Co2RuAl4 in R3m, no. 160; MACE-MPA-0 (machine-learned potential) (remark: without LO-TO splitting); highest Γ-point phonon frequency: 316 cm-1
CaPbCu4O6 in P2_1/m, no. 11; r2SCAN meta-GGA (remark: doubtful: the k-mesh, or the interpolation on it, may be too coarse); G_H: 23.91 GPa; Young's modulus E in the Hill approximation: 64.19 GPa